Compound; Case; Theory; Remark; Result
Mo(110) (clean surface); "reaction MoO2Cl2 → MoO2Cl* + Cl* at a full inhibitor layer of pyridine (bound by pyridine → C5H4N* + ½ H2; 4.6 per nm²), 1.54 nm² cell"; r2SCAN+rVV10; -; "reacting Mo-Cl distance at the transition state (shorter of two) 2.38 Å; reacting Mo-Cl distance at the transition state (longer of two) 3.10 Å"
bare Ru(10-10); "reaction MoCl5 → MoCl4* + Cl* at a full inhibitor layer of aniline (bound by aniline → C6H6N* + ½ H2; 3.3 per nm²), 0.92 nm² cell"; r2SCAN+rVV10; "its electronic state is in doubt; r2SCAN+rVV10's magnetism here may be an artefact; the inhibitors move aside, over an unknown barrier"; "reacting Mo-Cl distance at the transition state 2.97 Å; reacting Mo-Ru distance at the transition state 3.91 Å; reacting Cl-Ru distance at the transition state 2.68 Å"
bare Rh(111); "reaction MoO2Cl2 → MoO2Cl* + Cl* at a full inhibitor layer of butanethiol (bound by BuSH → C4H9S* + ½ H2; 7.0 per nm²), 0.99 nm² cell"; r2SCAN+rVV10; "an inhibitor lifts off the surface, over an unknown barrier; an unconfirmed saddle; includes a rearrangement of the surface; r2SCAN+rVV10's magnetism here may be an artefact; the inhibitors move aside, over an unknown barrier"; "reacting Mo-Cl distance at the transition state 2.96 Å; reacting Cl-Rh distance at the transition state 5.91 Å"
clean TiN (100) facet; "reaction MoO2Cl2 → MoO2Cl* + Cl* at a full inhibitor layer of iodoethane (bound by EtI → C2H5* + I*; 1.7 per nm²), 1.78 nm² cell"; r2SCAN+rVV10; -; "reacting Mo-Cl distance at the transition state 3.77 Å; reacting Cl-Ti distance at the transition state 2.67 Å"
(110) face of tungsten with a half monolayer of atomic oxygen adsorbed in threefold hollow positions (2×1 periodicity); "reaction MoO2Cl2 → MoO2Cl* + Cl* at a full inhibitor layer of (dimethylamino)trimethylsilane (bound by SiMe3(NMe2) → SiC3H9* + C2H6N*; 1.2 per nm²), 1.70 nm² cell"; r2SCAN+rVV10; an unconfirmed saddle; "reacting Mo-Cl distance at the transition state 2.66 Å; reacting Mo-W distance at the transition state 2.87 Å; reacting Cl-W distance at the transition state 2.72 Å"
bare Pt(111); "reaction MoCl5 → MoCl4* + Cl* at a full inhibitor layer of pyridine (bound by pyridine → C5H4N* + ½ H2; 4.2 per nm²), 1.67 nm² cell"; r2SCAN+rVV10; -; "reacting Mo-Cl distance at the transition state 3.34 Å; reacting Cl-Pt distance at the transition state 3.70 Å"